Compound & System & Method & Remark & Result \\
\hline
AlGaN2 (000-1) with a PdGa5 overlayer & - & r2SCAN with HSE06 band edges & this method failed its lab check & n-type Schottky barrier 2.02 eV; p-type Schottky barrier 2.17 eV \\
F-43m InAs (110) with an I-42d AgGaTe2 (110) overlayer & - & r2SCAN+rVV10 with HSE06 band edges & not checked against measurements & barrier height for holes going from AgGaTe2 to InAs 0.05 eV; barrier height for electrons going from InAs to AgGaTe2 0.82 eV \\
Ni3Si on Si(111), with segregated Ti & - & r2SCAN meta-GGA & - & interfacial energy 0.13 J/m^2 \\
I4_1/amd CaCrO4 (101) with a P2_1/c La2SiO5 (10-1) overlayer & - & r2SCAN+rVV10 with HSE06 band edges & - & barrier height for holes going from La2SiO5 to CaCrO4 1.29 eV; barrier height for electrons going from CaCrO4 to La2SiO5 3.97 eV \\
amorphous Si1O0.44N1.04 on Ga2AsP & - & r2SCAN with hybrid band edges & a learned potential made the glass; this method failed its lab check & electron injection barrier 2.354 eV; hole injection barrier 1.619 eV \\
a-Be0.8Ti0.2O1.2/InGaAs2 & - & dielectric-dependent PBE0 & a learned potential made the glass; this method failed its lab check & calculated insulator band gap 6.125 eV \\
Sb in place of Si at the interface of TiSi(111) on Si(001) & 0.56×10¹⁴ per cm² & r2SCAN meta-GGA & the reference site may not be converged; an idealized interface; this method failed its lab check & impurity energy at the interface relative to the Si interior -0.77 eV; segregation energy from bulk TiSi -1.58 eV \\
AlAs (110) with a Dy overlayer & - & r2SCAN with HSE06 band edges & this method failed a lab check: a barrier's change between two contacts on one III–V crystal; this method failed a lab check: a barrier's change between two nitrides or other such compounds on Si or Ge; 4f levels left out & n-type Schottky barrier 0.81 eV; p-type Schottky barrier 1.18 eV \\
Fm-3m Pd (100)/I4/mmm Ba2ZrS4 (001) & - & r2SCAN+rVV10 & this method failed a lab check: work of separation & work of interfacial separation 1.69 J/m^2 \\
C2/m TiO (20-1)/I-42m Cu2ZnGeS4 (110) & - & r2SCAN+rVV10 & - & shortest nearest-neighbour distance across the interface 2.23 angstrom; interfacial dipole energy -2.17 eV \\
a-Hf0.8Sc0.2O1.9/InGaSb2 & - & r2SCAN meta-GGA & a learned potential made the glass; this method failed its lab check & gate dielectric density 7.743 g/cm3; ion-clamped dielectric constant of the insulator 3.948 \\
P2_1/m ZrSe3 (001) with an I4/mmm Ca4As2O (001) overlayer & - & r2SCAN+rVV10 with HSE06 band edges & - & barrier height for holes going from Ca4As2O to ZrSe3 0.47 eV; barrier height for electrons going from ZrSe3 to Ca4As2O 1.39 eV \\
P213 PtAl(110) on Pm-3m CuAu3(110) & - & r2SCAN+rVV10 & - & work of interfacial separation 3.17 J/m^2; shortest nearest-neighbour distance across the interface 2.48 angstrom; interfacial contact potential 0.03 eV \\
AgMn/a-HfO2 & - & r2SCAN with HSE06 band edges & a learned potential made the glass; doubtful & p-type Schottky barrier 3.922 eV \\
NaF (001)–NiAl (110) interface & - & r2SCAN+rVV10 & - & separation between the metal and substrate slabs 2.27 angstrom \\
a-Y0.8Sc0.2O0.91N0.39/4H-SiC & - & r2SCAN meta-GGA & a learned potential made the glass & gate dielectric density 4.693 g/cm3; ion-clamped dielectric constant of the insulator 4.667 \\
a-Nb0.7La0.3O2.2/4H-SiC & - & r2SCAN with hybrid band edges & a learned potential made the glass & hole injection barrier 2.336 eV \\
crystalline CrRu on amorphous HfO2 with 4.5 O/nm² between them & - & r2SCAN meta-GGA & a learned potential made the glass; this method failed its lab check & effective workfunction Φ_eff 4.579 eV \\
Pm-3m HfRu (110)/P4_2/mnm MgF2 (110) & - & r2SCAN+rVV10 & - & shortest nearest-neighbour distance across the interface 2.22 angstrom; interfacial dipole energy -0.21 eV \\
PtGe on InAlAs2(001) & - & r2SCAN meta-GGA & - & interfacial energy 0.73 J/m^2 \\
La2SiO5 (100)–Pt (111) interface & - & r2SCAN+rVV10 with HSE06 band edges & - & n-type Schottky barrier 3.55 eV \\
Ia-3 Lu2O3 (110) with a Pnma LaYO3 (100) overlayer & - & r2SCAN+rVV10 with HSE06 band edges & - & barrier height for holes going from LaYO3 to Lu2O3 0.06 eV; barrier height for electrons going from Lu2O3 to LaYO3 0.70 eV \\
ZnO (0001) with a Pt3Pb overlayer & - & r2SCAN with HSE06 band edges & this method failed its lab check & n-type Schottky barrier -0.11 eV; p-type Schottky barrier 2.61 eV \\
amorphous Mg0.9Hf0.1O0.67N0.29 on GaN & - & r2SCAN with hybrid band edges & a learned potential made the glass & hole injection barrier 0.363 eV \\